MgCdZn2Te4 (I-42m); HSE06+D3; calculated band-gap energy 2.37 eV